Simulation summary

crystal, symmetry, theory, result
paramelaconite (Cu4O3), -, r²SCAN+U with independent particles and r²SCAN+U's gap, electronic contribution to the relative permittivity at the independent-particle level 6.86; α(589 nm) 22.17 per μm; theoretical maximum solar cell efficiency for a film 50 nm thick 14.5 %
Ba2Cu3O5, Cmmm, r²SCAN+U with independent particles and r²SCAN+U's gap, electronic contribution to the relative permittivity at the independent-particle level 6.39; α(589 nm) 32.87 per μm; theoretical maximum solar cell efficiency for a film 30 nm thick 13.5 %